First-principles data

With PBEsol, we obtain for a single Al adatom at an A step (with a square microfacet) of Ti(0001) a distance to the nearest Ti atom (at the step's foot) of 2.70 Å and a magnitude of its Hirshfeld spin moment (at the step's foot) of 0.01 μB.